First-principles data

Calculations on In2O3 (Ia-3) with Hf on 3.12% of the In sites (9.5×10²⁰ cm⁻³) (periodic array of neutral dopants, site beside 6 O, at the undoped r2SCAN lattice, site symmetry 2) with r2SCAN (remark: the same calculation in HSE06 missed its lab check; another form is close in energy, and other methods may prefer it) yield an optical effective mass change with SOC relative to the value without SOC (undoped host, rigid bands, equal electron count) of 0.0 %.
Calculations on GaAs (F-43m) with 6.25% of the Ga atoms replaced by Cd (1.4×10²¹ cm⁻³) (periodically repeated neutral dopants, lattice constants fixed at the undoped r2SCAN values) with r2SCAN (remark: the same calculation in HSE06 missed its lab check) yield an effect of spin-orbit interaction on the optical effective mass m*_opt (pure host, rigid bands, equal hole count) of 17 %.